At the PET-OMat-S (machine-learned potential) level, chalcopyrite SnCdAs2 ((100) in-plane biaxial strain of -1.5%) shows an E_strain of 2.332 meV/atom and an average in-plane stress (σxx + σyy)/2 (tensile > 0) of -0.915 GPa.

According to r2SCAN meta-GGA, AlCuSTe (#9) (+3% (001) biaxial strain, out-of-plane dimension fixed) has an E_strain of 17.25 meV/atom and an average in-plane stress (σxx + σyy)/2 (tensile > 0) of 3.829 GPa.